DFT results

HSE06 gives Mg3HgZn4Se8 [P3m1] an E_f of -0.98 eV atom⁻¹. PET-OMAD-S (machine-learned potential) gives MgCu8 [I4/mmm] an E_f of -0.01 eV atom⁻¹. HSE06 gives Cu6 Ge1 Mg1 [Amm2] (remark: doubtful: it includes the strain energy of another functional's geometry) an E_f of -0.04 eV atom⁻¹. rev-vdW-DF2 predicts that Pt1 Se10 Sn2 Zr2 [P3m1] has an E_f of -0.75 eV atom⁻¹. MACE-MPA-0 (machine-learned potential) gives Ba3 Co1 [Cmmm] an E_f of 0.33 eV atom⁻¹. PET-OMAD-S (machine-learned potential) gives Ti6GaSn [Pmm2] an E_f of -0.33 eV atom⁻¹. r²SCAN+rVV10 gives Li2ReI6 [P-31m] (remark: not the ground state) an E_f of -0.91 eV atom⁻¹. HSE06 predicts that Cu2 F8 Ni1 Sr1 [P2/m] (remark: not the ground state; doubtful: it includes the strain energy of another functional's geometry) has an E_f of -2.48 eV atom⁻¹. r²SCAN gives Be2 Cd5 S1 Te6 [Cm] an E_f of -0.55 eV atom⁻¹. PET-OMat-S (machine-learned potential) gives Hg2 S3 Te1 Zn2 [P4mm] an E_f of -0.18 eV atom⁻¹. PET-OMat-S (machine-learned potential) predicts that S6 V5 [P3̄1c] has an E_f of -0.92 eV atom⁻¹. SCAN+rVV10 gives Ge1 Nb1 Ta1 [I4/mmm] (remark: doubtful: it includes the strain energy of another functional's geometry) an E_f of -0.41 eV atom⁻¹.